Calculated properties

HfIrSb [No. 111] was studied in PBEsol, where its incompressibility equals 155 GPa.

Within PBEsol, Ni9TiYZr [No. 160] is found to have an incompressibility of 186 GPa.

CaCuBi [P4/nmm] was studied in r2SCAN, where its incompressibility equals 50 GPa.

Within PBEsol, GaInNb2O8 [No. 3] is found to have an incompressibility of 189 GPa.

MnTaTi2 [No. 123] was studied in PBEsol, where its incompressibility equals 173 GPa.

Within MACE-MPA-0 (machine-learned potential), GaIn3Pd18Ta2 [No. 139] is found to have an incompressibility of 161 GPa.

Within MACE-MPA-0 (machine-learned potential), Fe5Si2Ge [I4/mmm] is found to have an incompressibility of 221 GPa.

Within PBEsol, Na10AsPO8Te2 [P-4m2] is found to have an incompressibility of 33 GPa.

Within LDA, BaGaPd [No. 194] is found to have an incompressibility of 58 GPa.

GaSc2Te [No. 63] was studied in PET-OMat-S (machine-learned potential), where its incompressibility equals 65 GPa.

Within EAM (force field), Ag2CoCu6Ni6 [No. 42] is found to have an incompressibility of 125 GPa.

Within MACE-MPA-0 (machine-learned potential), AlIn4PSb4 [No. 44] is found to have an incompressibility of 45 GPa.